Computed values

## subsurface phosphorus occupying an interstitial position in Al-terminated theta-CuAl2(001), 1.4 P/nm², most stable site at a depth of 2.15–4.3 Å
rev-vdW-DF2 results
remark: a whole plane shifted sideways, so it may depend on the slab's size; metastable, as a structure with a displaced host atom lies lower
P local vibrational mode (LVM) frequency, lowest of three, host frozen: 196 cm⁻¹
ν_mid(P) (middle of 3 modes, fixed host): 250 cm⁻¹
frequency ν of the stiffest of the three localized P modes with the host held fixed: 267 cm⁻¹

## CH3CH2C adsorbed on Co(0001)
RPBE//rev-vdW-DF2 results
remark: the same calculation in rev-vdW-DF2 missed its lab check
ΔEf [CH4(g)/H2(g) reference]: 2.90 eV